We ran SevenNet-l3i5 (machine-learned potential) on TiIrRu2Si4 [Pm] (remark: without LO-TO splitting) and found that its top zone-centre optical mode is 410 cm⁻¹.
We ran DFT-PBEsol on monoclinic ScCu2GaO4 [C2/m, no. 12] (with the lattice vectors of ScCu2InO4) (remark: without LO-TO splitting) and found that its top zone-centre optical mode is 615 cm⁻¹.